DFT results

tetragonal V3Ni4Pt (I4/mmm, #139) | r²SCAN | nearest neighbours (V–Ni) 2.52 Å | nearest neighbours (V–Pt) 2.54 Å
orthorhombic RbSnGeTe3 (Cmcm, #63) | r2SCAN+rVV10 | nearest neighbours (Ge–Te) 2.65 Å | nearest neighbours (Sn–Te) 3.09 Å | nearest neighbours (Rb–Te) 3.70 Å
rhombohedral CeAg3I8 (R-3m, #166) | r2SCAN+rVV10 | nearest neighbours (Ag–I) 2.88 Å | nearest neighbours (Ce–I) 3.03 Å
orthorhombic Ba4PtSi3 (Pmm2, #25) | r²SCAN | nearest neighbours (Pt–Si) 2.38 Å | nearest neighbours (Si–Si) 2.53 Å | nearest neighbours (Ba–Si) 3.33 Å | nearest neighbours (Ba–Pt) 3.35 Å
tetragonal Pd4Te (P-42_1c, #114) | r²SCAN | nearest neighbours (Pd–Te) 2.60 Å
orthorhombic Mg2Pt3Cu2 (Cmmm, #65) | r²SCAN | nearest neighbours (Cu–Cu) 2.31 Å | nearest neighbours (Mg–Cu) 2.56 Å | nearest neighbours (Pt–Cu) 2.65 Å | nearest neighbours (Mg–Pt) 2.78 Å
BiN3S4Cl4 (P-1) | r2SCAN+rVV10 | nearest neighbours (N–S) 1.54 Å | nearest neighbours (Bi–Cl) 2.53 Å
KInMo2O8 (Pnma) | r²SCAN | nearest neighbours (Mo–O) 1.71 Å | nearest neighbours (In–O) 2.12 Å | nearest neighbours (K–O) 2.66 Å
C13H8F2O (C2/c) | r2SCAN+rVV10 | nearest neighbours (C–H) 1.08 Å | nearest neighbours (C–O) 1.23 Å | nearest neighbours (C–F) 1.35 Å | nearest neighbours (C–C) 1.38 Å
monoclinic C11H11N3O3 (P2_1, #4) | r2SCAN+rVV10 | nearest neighbours (H–N) 1.01 Å | nearest neighbours (C–H) 1.08 Å | nearest neighbours (H–O) 1.13 Å | nearest neighbours (O–N) 1.23 Å | nearest neighbours (C–O) 1.31 Å | nearest neighbours (C–N) 1.33 Å
orthorhombic Sc5NiIn2 (Pbam, #55) | r²SCAN | nearest neighbours (Sc–Ni) 2.59 Å | nearest neighbours (Sc–In) 2.95 Å
triclinic K2CuPu3O12 (P-1, #2) | r2SCAN+U | nearest neighbours (Pu–O) 1.76 Å | nearest neighbours (Cu–O) 1.92 Å | nearest neighbours (K–O) 2.80 Å
tetragonal ZrCrP (I4/mmm, #139) | r²SCAN | nearest neighbours (Cr–P) 2.50 Å | nearest neighbours (Zr–P) 2.70 Å
tetragonal ZrCu4Zn8 (I4/mmm, #139) | r²SCAN | nearest neighbours (Cu–Cu) 2.43 Å | nearest neighbours (Cu–Zn) 2.48 Å | nearest neighbours (Zr–Zn) 2.96 Å
HfMn5Al7 (Imm2) | r²SCAN | nearest neighbours (Mn–Mn) 2.46 Å | nearest neighbours (Mn–Al) 2.49 Å | nearest neighbours (Hf–Al) 2.91 Å
Cu3Ag2Au4 (C2/m) | r²SCAN | nearest neighbours (Cu–Cu) 2.55 Å | nearest neighbours (Cu–Au) 2.67 Å | nearest neighbours (Cu–Ag) 2.74 Å
tetragonal LiBiCu2O4 (P4/nmm, #129) | r2SCAN+U | nearest neighbours (Cu–O) 1.95 Å | nearest neighbours (Li–O) 1.96 Å | nearest neighbours (Bi–O) 2.16 Å
AgPtSbS3 (P212121) | r²SCAN | nearest neighbours (Pt–S) 2.32 Å | nearest neighbours (Ag–S) 2.49 Å | nearest neighbours (Sb–S) 2.50 Å
trigonal NdYCu2O4 (P-3m1, #164) | r²SCAN | nearest neighbours (Cu–O) 1.80 Å | nearest neighbours (Y–O) 2.32 Å | nearest neighbours (Nd–O) 2.37 Å
tetragonal Ni14ZnSn (P4/mmm, #123) | r²SCAN | nearest neighbours (Ni–Ni) 2.43 Å | nearest neighbours (Ni–Sn) 2.51 Å | nearest neighbours (Ni–Zn) 2.51 Å
rhombohedral Cu2CoSn3S8 (R-3m, #166) | r²SCAN | nearest neighbours (Cu–S) 2.31 Å | nearest neighbours (Co–S) 2.40 Å | nearest neighbours (Sn–S) 2.56 Å
hexagonal Y2Co2Te (P6_3/mmc, #194) | r²SCAN | nearest neighbours (Co–Co) 2.31 Å | nearest neighbours (Y–Co) 2.93 Å | nearest neighbours (Y–Te) 3.16 Å
CsRbCeBr6 (P-31c) | r2SCAN+rVV10 | nearest neighbours (Ce–Br) 2.79 Å | nearest neighbours (Rb–Br) 3.44 Å | nearest neighbours (Cs–Br) 3.55 Å
orthorhombic Mg5In3 (Cmmm, #65) | r²SCAN | nearest neighbours (Mg–In) 3.07 Å
monoclinic Mg3Au4Al2 (C2/m, #12) | r²SCAN | nearest neighbours (Au–Al) 2.50 Å | nearest neighbours (Mg–Au) 2.80 Å
hexagonal Zr3Ru2RhGa3 (P-62m, #189) | r²SCAN | nearest neighbours (Rh–Ga) 2.56 Å | nearest neighbours (Ru–Ga) 2.68 Å | nearest neighbours (Zr–Ru) 2.77 Å
orthorhombic RbGa3P6O20 (C222_1, #20) | r²SCAN | nearest neighbours (P–O) 1.49 Å | nearest neighbours (Ga–O) 1.81 Å | nearest neighbours (Rb–O) 2.97 Å
tetragonal CePaN2Te (I4mm, #107) | r²SCAN | nearest neighbours (Pa–N) 2.21 Å | nearest neighbours (Ce–N) 2.40 Å | nearest neighbours (Pa–Te) 3.51 Å
rhombohedral La2SeCl2 (R-3m, #166) | r2SCAN+rVV10 | nearest neighbours (La–Cl) 2.95 Å | nearest neighbours (La–Se) 2.97 Å
Rb2CdBr2Cl2 (I4/mmm) | r2SCAN+rVV10 | nearest neighbours (Cd–Cl) 2.60 Å | nearest neighbours (Cd–Br) 2.74 Å | nearest neighbours (Rb–Br) 3.39 Å
orthorhombic In2HfF11 (Ibam, #72) | r²SCAN | nearest neighbours (F–F) 2.03 Å | nearest neighbours (Hf–F) 2.09 Å | nearest neighbours (In–F) 2.09 Å
rhombohedral InS (R-3m, #166) | r²SCAN | nearest neighbours (In–S) 2.66 Å